Calculated properties

Zn/Zr co-doped rocksalt Al0.75Sc0.25N with 4.17% Zn and 4.17% Zr on the cation sites, zero pressure, one Al32Sc12Zr2Zn2N48 SQS | r2SCAN meta-GGA (remark: not checked against measurements) | cell parameter a: 4.217 Å
rock salt GaN with Zn on 16.7% of the cation sites and Ge on 16.7% of the cation sites, stress-free, one quasi-random Ga32Zn8Ge8N48 cell | r²SCAN+rVV10 (remark: not checked against measurements) | cell parameter a: 4.221 Å
anatase-type TiO2–GeO2 superlattice with (001) stacking, 2/1 cation-plane stacking, zero stress, C2/c, ideal anatase axes a ≤ b | DFT-LDA (remark: not checked against measurements) | lattice parameter along the a axis: 3.676 Å | unit cell parameter b: 3.676 Å | c-axis lattice constant: 9.626 Å | formula unit volume Vfu: 32.51 Å3 | maximum deviation of the cell angles from 90°: 1.1 deg
layered hexagonal GaN alloyed with Ca and Zr (8.33% and 8.33% of the cation sublattice, respectively), flat layers imposed, in-plane lattice fixed to that of wurtzite (0001) at 0% biaxial strain, one Ga40Ca4Zr4N48 special quasirandom structure | r2SCAN meta-GGA (remark: not checked against measurements) | cell parameter a: 3.273 Å | c-axis lattice parameter: 5.069 Å
zinc blende GaN with Li on 16.7% of the cation sites and Nb on 16.7% of the cation sites, stress-free, one quasi-random Ga32Li8Nb8N48 cell | r²SCAN+rVV10 (remark: not checked against measurements) | cell parameter a: 4.556 Å
layered hexagonal (held flat) AlN with Hf on 6.25% of the cation sites and compensating vacancies on 2.08% of the cation sites, clamped to the wurtzite phase's (0001) plane at 0% biaxial strain, one quasi-random Al44Hf3N48 cell | DFT (PBEsol) (remark: not checked against measurements) | cell parameter a: 3.147 Å | c-axis lattice parameter: 4.479 Å
zinc blende AlN with Be on 12.5% of the cation sites and Hf on 12.5% of the cation sites, stress-free, one quasi-random Al36Be6Hf6N48 cell | DFT-LDA (remark: not checked against measurements) | cell parameter a: 4.367 Å
In+Y co-substituted AlN in the zinc blende structure (cation site fractions: In 12.5%, Y 12.5%), zero pressure, one Al36In6Y6N48 SQS | DFT-LDA (remark: not checked against measurements) | cell parameter a: 4.517 Å
ZrO2:(Y,H) in the polar Pca2₁ phase, 6.25% cation-site Y and 3.12% anion-site H, zero pressure, one Zr30Y2O62H2 SQS | HSE06 hybrid DFT (remark: not checked against measurements) | cell parameter a: 5.275 Å | b-axis lattice parameter: 5.070 Å | c-axis lattice parameter: 5.103 Å
Ca,Nb-codoped polar orthorhombic HfO2 (Pca2₁) with 6.25% Ca and 12.5% Nb on the cation sites, zero pressure, one Hf26Nb4Ca2O64 SQS | r²SCAN+rVV10 (remark: not checked against measurements) | cell parameter a: 5.234 Å | b-axis lattice parameter: 5.015 Å | c-axis lattice parameter: 5.063 Å
(111) BaTiO3/CaTiO3 perovskite SL, (2,2) stacking, σ = 0, R3, pseudocubic setting, a ≤ b ≤ c | DFT (PBEsol) (remark: not checked against measurements) | lattice parameter along the a axis: 3.911 Å | unit cell parameter b: 3.911 Å | c-axis lattice constant: 3.911 Å | formula unit volume Vfu: 59.84 Å3 | average bond angle at the anions bridging octahedra: 164.5 deg | maximum deviation of the cell angles from 90°: 0.2 deg
yttrium- and gadolinium-doped Pca2_1 ZrO2 with the two dopants on 3.12% and 3.12% of the cation sites respectively and 1.56% of the O sites vacant for charge compensation, zero pressure, one Zr30YGdO63 SQS | r2SCAN meta-GGA (remark: not checked against measurements) | cell parameter a: 5.299 Å | b-axis lattice parameter: 5.088 Å | c-axis lattice parameter: 5.127 Å